First-principles data

Compound	Space group	Method	Remark	Result
cubic CaCu	Pm-3m	PBEsol	doubtful: two programs disagree under PBEsol	λ_ep 0.419
Mo2GeSi3	Amm2	r2SCAN	-	λ_ep 0.088; electron mean free path at room temperature 36.20 nm
NiAlP	F-43m	r2SCAN	-	λ_ep 0.152; electron mean free path at room temperature 16.55 nm
cubic ordered W0.5Mo0.5	Fd-3m	PBEsol	-	λ_ep 0.329; electron mean free path at room temperature 13.80 nm